First-principles data

Compound  Case  Functional  Remark  Result
fluorinated (-111) facet of m-HfO2 (θ_F = 18.3 nm⁻²)  Cl atom (bonded to Ti, and to Hf of the surface) of intact adsorbed TiCl4, θ = 0.76 nm⁻²  r²SCAN ΔSCF on r²SCAN+rVV10 geometries  not checked against measurements; the surface is metastable, as it has a lower form; partly dissociated, with a bond stretched by over 18%; a bond of the surface opens  Cl 2p3/2 core-electron binding energy shift (ΔCEBE) relative to Cl bound to Ti in an isolated TiCl4 molecule -0.65 eV; Cl 2p3/2 BE shift, initial-state part (reference: Cl bonded to Ti in gas-phase TiCl4) 0.35 eV; screening contribution to the Cl 2p3/2 binding energy shift with respect to Cl bound to Ti in gaseous TiCl4 -1.00 eV
Si(100)-(2×1) with one OH and one H coadsorbed on each dimer in a non-alternating arrangement along the row  Cl atom (bonded to Si of the surface) of reacted PCl3 (split into Cl2P (on Si) and Cl (on Si)), θ = 0.85 nm⁻²  PBEsol ΔSCF on r²SCAN+rVV10 geometries  not checked against measurements; the surface is metastable, as it has a lower form; other products may be lower  Cl 2p3/2 core-electron binding energy shift (ΔCEBE) relative to Cl bound to P in an isolated PCl3 molecule -2.55 eV
silanol-terminated SiO2 (α-cristobalite, (101) face) with 4.9 single ≡Si–OH sites per nm²  Cl atom (in Cl2HO3Si; bonded to Si; one of 2 alike) of the adsorbed product of the step O-SiHCl2* + O3 → O-SiCl2(OOOH)* (earlier: SiHCl3 binds at O-H and loses Cl as HCl), θ = 0.61 nm⁻²  HSE06 ΔSCF on r²SCAN+rVV10 geometries  not checked against measurements; the product may have lower forms  Cl 2p3/2 core-electron binding energy shift (ΔCEBE) relative to Cl bound to Si in an isolated SiHCl3 molecule -0.49 eV
bare TiN(100)  Cl atom (bonded to Si, and to Ti of the surface; one of 2 alike) of intact adsorbed SiCl2, coverage 0.86 per nm²  r²SCAN ΔSCF on r²SCAN+rVV10 geometries  not checked against measurements  ΔBE(Cl 2p3/2) vs. Cl bonded to Si in SiCl2(g) (adsorbate-free surface work function Φ added) -3.42 eV; Cl 2p3/2 BE shift, initial-state part (adsorbate-free surface WF added, reference: Cl bonded to Si in gas-phase SiCl2) -0.95 eV; electronic relaxation part of the work-function-corrected chlorine 2p3/2 XPS shift vs. Cl attached to Si in SiCl2 vapour (Φ of the adsorbate-free surface added) -2.47 eV